MgLaCuGa₂ (No. 119) | OFR2 | density of states within about 0.2 eV of the Fermi level 0.453 states/eV per atom